triclinic ScMo6S8 [#1] was studied in DFT-r2SCAN, where its PDOS(EF) of scandium 3d orbitals per eV per atom of Sc equals 0.22, its PDOS(EF) of molybdenum 4d orbitals per eV per atom of Mo equals 0.85 and its PDOS(EF) of sulfur 3p orbitals per eV per atom of S equals 0.24.

tetragonal ScPd12In3 [#123] was studied in DFT-r2SCAN, where its imaginary part of the interband dielectric function at 0.5 eV equals 88, its imaginary part of the interband dielectric function at 0.75 eV equals 38, its imaginary part of the interband dielectric function at 1 eV equals 25, its imaginary part of the interband dielectric function at 1.25 eV equals 21, its imaginary part of the interband dielectric function at 1.5 eV equals 26 and its imaginary part of the interband dielectric function at 2 eV equals 32.

Within r2SCAN+rVV10, monoclinic C4H8N2O3 [#14] is found to have a computed VBM–CBM gap of 4.83 eV.

Within DFT-r2SCAN, monoclinic Li5MgAu6 [#10] is found to have a cell volume per atom of 15.3 Å^3/atom.